DFT results

Calculations on In2AlGaS4 (space group C2) (at 6 GPa) with r2SCAN (remark: doubtful: the cell's symmetry or starting geometry may have kept it from a lower structure) yield a volume of 20 Å³/atom.
Calculations on C42H24N16S2 (space group P-1) with HSE06+D3(BJ) yield an E_f of 0.2 eV/atom.
Calculations on AlGaN2 (space group P-3m1) with PET-OMAD-S+D3(BJ) (machine-learned potential) yield an E_f of -0.9 eV/atom.
With PBEsol, we obtain for ScPtCuSn (space group F-43m) a stiffness matrix element C44 of 69.12 GPa and a Hill-averaged Poisson ratio of 0.405.